[r2SCAN] CaAgAs (space group P6̄2m): permittivity at 633 nm (ε1) = 15, permittivity at 633 nm (ε2) = 6.2
[r2SCAN] Zr₂Fe₃Ru (space group P6₃/mmc): nearest neighbours (Fe–Fe) = 2.47 Å, nearest neighbours (Fe–Ru) = 2.57 Å, nearest neighbours (Zr–Ru) = 2.95 Å
[r2SCAN] Cr₂SeS₂ (space group Immm): mean Bader basin volume (Cr) = 10.0 Å³, mean Bader basin volume (Se) = 29.6 Å³, mean Bader basin volume (S) = 22.7 Å³
[r²SCAN + spin-orbit coupling] AlHTe (space group P1): r2SCAN gap with the coupling = 1.80 eV
[r2SCAN] Cs₃(SeO₄)₂ (space group C2): effective density of valence states at 300 K = 8.4e+20 per cm³, distance to the next valence band of its spin = 0.01 eV, distance to the valence top of the other spin = 0.08 eV
[r²SCAN + spin-orbit coupling] TiTcRhGe (space group F4̄3m): valence split off energy = 0.055 eV, valence spin splitting = 7 meV, conduction spin splitting = 0.00 meV
[r2SCAN] Y3Cu2Ga (space group P4/mmm): volume = 21.5 Å³ per atom
[r2SCAN] Ba₄PtGa₃ (space group Pmm2): formation energy = -0.57 eV per atom